Sn2GeSe6, two-dimensional structure, +6% biaxial strain in its plane by LDA (remark: without LO-TO splitting) => ω_max(Γ) 251 cm^-1
BiSbSe3, two-dimensional structure by HSE03 => computed energy band gap 1.03 eV
WTaS2Se2 (space group P-6m2, no. 187) by PBEsol => electronic density of states near the Fermi level (within about 0.2 eV) 0.432 states/eV per atom
Pb4C3Ge (space group P3m1, no. 156) by rev-vdW-DF2 => volume 21.9 Å³ per atom
CdZnSe2 (space group R-3m) by PET-MAD-S 1.6 (machine-learned potential) => frequency of the lowest Γ-point optical mode (negative values denote imaginary frequencies) -25.59 cm^-1
marcasite-type OsSb2, +2% uniaxial strain along [100] by optB88-vdW (remark: doubtful) => CBM effective mass 0.74 m_e
Cu3Au-type Pt3Ni by r2SCAN => electronic density of states near the Fermi level (within about 0.4 eV) 1.193 states/eV per atom, largest local magnetic moment (spin contribution) 1.100 Bohr magnetons
alpha-LiH2N (space group I-4), +0.75% shear strain between [001] and [110] by PET-OMAD-S (machine-learned potential) => strain energy Es 0.006 meV per atom, shearing stress (τ) 0.089 GPa
ordered Ta0.5Nb0.5Bi (space group Imm2, no. 44) by PBEsol (remark: without LO-TO splitting) => ω_max(Γ) 214 cm^-1
Pb3ZrTi2O9 (space group Cm, no. 8) by PBEsol => lattice constant a 10.07 Å, lattice constant b 5.612 Å, unit-cell parameter c 6.969 Å, volumetric mass density 8.038 g/cm3, mean nearest-neighbor separation 2.015 Å, lattice parameter β (conventional cell) 92.17 degrees
ordered Hg0.25Zn0.75S (space group Pm, no. 6), +3% biaxial strain in the (010) plane by PET-OMAD-S (machine-learned potential) => volume 21.3 Å³ per atom
SnWO5 (space group I4mm, no. 107), on the lattice of TiWO5 by r2SCAN (remark: doubtful) => CBM effective mass 1.09 m_e
HfZrSiGeO8 (space group I-4m2, no. 119) by mBJ => orientationally averaged effective hole mass (harmonic average) 3.247 m_e
SnSi3C4 (space group P-43m), -2.4% uniaxial strain along [111] by HSE06@PBE => computed energy band gap 2.36 eV
WN2 (space group P63/mmc, no. 194) by PBEsol => arithmetic mean of the Voigt and Reuss shear moduli 239.0 GPa, modulus of elasticity (Hill average) 592.9 GPa, elastic modulus C11 608.5 GPa, elastic modulus C12 197.7 GPa, elastic modulus C13 222.8 GPa
FePtNi6 (space group P4/mmm, no. 123) by EAM (force field) (remark: without LO-TO splitting) => ω_max(Γ) 308 cm^-1